With r²SCAN+U, quasi-harmonic to first order, we obtain for Ba2NiUO6 (Fm-3m) an orientation-averaged CLTE at 300 K calculated with r²SCAN+U of 11.1 10⁻⁶/K, a linear expansion coefficient α averaged over 300–1000 K using r2SCAN with a Hubbard U correction of 12.09 10⁻⁶/K, a Grüneisen γ (r²SCAN+U, 300 K) of 1.69 and a thermal pressure coefficient (∂P/∂T)_V at 300 K (r2SCAN+U) of 4.05 MPa/K.

With r²SCAN+U, quasi-harmonic to first order, we obtain for monoclinic Li4CoTeO6 (C2, #5) an orientation-averaged CLTE at 300 K calculated with r²SCAN+U of 17.8 10⁻⁶/K, a Grüneisen γ (r²SCAN+U, 300 K) of 1.42 and a thermal pressure coefficient (∂P/∂T)_V at 300 K (r2SCAN+U) of 4.77 MPa/K.

With r²SCAN+U, quasi-harmonic to first order, we obtain for monoclinic Ca2MnTiO6 (P21/c, #14) an orientation-averaged CLTE at 300 K calculated with r²SCAN+U of 8.9 10⁻⁶/K, a linear expansion coefficient α averaged over 300–1000 K using r2SCAN with a Hubbard U correction of 10.6 10⁻⁶/K, a Grüneisen γ (r²SCAN+U, 300 K) of 1.71 and a thermal pressure coefficient (∂P/∂T)_V at 300 K (r2SCAN+U) of 5.06 MPa/K.

With r²SCAN+U, quasi-harmonic to first order, we obtain for monoclinic BaV10O17 (C2/c, #15) an orientation-averaged CLTE at 300 K calculated with r²SCAN+U of 6.3 10⁻⁶/K, a linear expansion coefficient α averaged over 300–1000 K using r2SCAN with a Hubbard U correction of 7.6 10⁻⁶/K, a Grüneisen γ (r²SCAN+U, 300 K) of 1.134 and a thermal pressure coefficient (∂P/∂T)_V at 300 K (r2SCAN+U) of 3.25 MPa/K.

With r²SCAN+U, quasi-harmonic to first order, we obtain for hexagonal MnInO3 (P63cm, #185) an orientation-averaged CLTE at 300 K calculated with r²SCAN+U of 7.5 10⁻⁶/K, a linear expansion coefficient α averaged over 300–1000 K using r2SCAN with a Hubbard U correction of 9.0 10⁻⁶/K, a Grüneisen γ (r²SCAN+U, 300 K) of 1.45 and a thermal pressure coefficient (∂P/∂T)_V at 300 K (r2SCAN+U) of 4.02 MPa/K.

Calculations on double perovskite Pr2NiMnO6 with r²SCAN+U, quasi-harmonic to first order yield an orientation-averaged CLTE at 300 K calculated with r²SCAN+U of 7.1 10⁻⁶/K, a linear expansion coefficient α averaged over 300–1000 K using r2SCAN with a Hubbard U correction of 8.52 10⁻⁶/K, a Grüneisen γ (r²SCAN+U, 300 K) of 1.24 and a thermal pressure coefficient (∂P/∂T)_V at 300 K (r2SCAN+U) of 3.48 MPa/K.

With r²SCAN+U, quasi-harmonic to first order, we obtain for NiMnF6 (R-3) an orientation-averaged CLTE at 300 K calculated with r²SCAN+U of 19.7 10⁻⁶/K, a Grüneisen γ (r²SCAN+U, 300 K) of 0.68, a thermal pressure coefficient (∂P/∂T)_V at 300 K (r2SCAN+U) of 1.93 MPa/K, a coefficient of linear thermal expansion (CLTE) in the a direction at 300 K calculated with r²SCAN+U of 27.4 10⁻⁶/K, an αb at 300 K from r2SCAN+U of 27.4 10⁻⁶/K and a r2SCAN+U CTE along c at 300 K of 4.3 10⁻⁶/K.